First-principles data

Mn₅VCl₁₂ in C2/m; r²SCAN+U+rVV10; electrons per atom (filled shells, Mn 3d): 5.2; band centre from the valence band top (filled shells, Mn 3d): -3.83 eV; electrons per atom (filled shells, V 3d): 3.6; band centre from the valence band top (filled shells, V 3d): -0.78 eV; electrons per atom (filled shells, Cl 3p): 5.6; band centre from the valence band top (filled shells, Cl 3p): -3.68 eV
TiSnF₆ in C2/m; DFT-r2SCAN; electron mass (at 19° from [101]): 4.3 m_e; electron mass (along b): 9.5 m_e; electron mass (at 15° from [10−1]): 10 m_e
Y4GaGe3 in Pmm2; DFT-r2SCAN; electrons per atom (filled shells, Ge 4s): 1.3; band centre from the Fermi level (filled shells, Ge 4s): -8.76 eV; electrons per atom (filled shells, Ge 4p): 3.0; band centre from the Fermi level (filled shells, Ge 4p): -2.70 eV
Ba₂Cu₂AmNbO₈ in P4/mmm; r²SCAN+U; calculated band gap: 0.12 eV
PdPt₂Ag in P4/mmm; DFT-r2SCAN; electrons per atom (filled shells, Pd 4d): 9.3; band centre from the Fermi level (filled shells, Pd 4d): -2.66 eV; electrons per atom (filled shells, Pt 5d): 9.1; band centre from the Fermi level (filled shells, Pt 5d): -2.80 eV; electrons per atom (filled shells, Ag 4d): 9.8; band centre from the Fermi level (filled shells, Ag 4d): -4.38 eV
LiPdPb in P63/mmc; DFT-r2SCAN; calculated band gap with spin-orbit coupling: 0.00 eV
Pd₈In₂Bi in C2/m; DFT-r2SCAN; unscreened plasma energy of free electrons: 5.05 eV; least unscreened plasma energy over polarisations: 4.77 eV; plasmonic quality −ε1/ε2 at 633 nm: 0.41; sunlight absorbed by an opaque piece: 35 %; daylight through a 10 nm film: 30 %; width of hyperbolic range: 0.00 eV
Na₂Mg₃(SO₄)₃(OH)₂·4H₂O in Cmc2₁; r²SCAN shifted to the HSE06 gap; onset of direct absorption at 1 per μm: 7.93 eV; calculated onset above band gap: 0.95 eV; onset of direct absorption at 10 per μm: 9.19 eV; direct absorption at 589 nm: 0.00 per μm; efficiency of an ideal solar cell 0.5 μm thick by direct absorption: 0.0 %
PtCdSn in R-3m; DFT-r2SCAN; formation energy: -0.45 eV/atom
Mg₃Rh₄Al in P4/mmm; DFT-r2SCAN; formation energy: -0.67 eV/atom
YMgPd₄Ga₂ in R-3m; DFT-r2SCAN; permittivity at 633 nm (ε1): -9.3; permittivity at 633 nm (ε2): 6.9
Ba₄AlSn₃ in Pmm2; DFT-r2SCAN; states at the Fermi level per eV per atom of its element (Ba 5d): 0.41; states at the Fermi level per eV per atom of its element (Al 3p): 0.85; states at the Fermi level per eV per atom of its element (Sn 5s): 0.011; states at the Fermi level per eV per atom of its element (Sn 5p): 0.14
La2Ir2Sn in Immm; DFT-r2SCAN; mean Bader charge (La): 1.46 e; mean Bader charge (Ir): -1.33 e; mean Bader charge (Sn): -0.26 e
Cs₃LuSb₂O₆ in P-3m1; DFT-r2SCAN; distance to the next valence band: 0.82 eV
Li₈NpSe₆ in R-3; DFT-HSE06; calculated least direct gap: 2.61 eV
TlCu₂Te₂ in I4/mmm; DFT-r2SCAN; interband ε2 (3 eV): 18; interband ε2 (5 eV): 9.0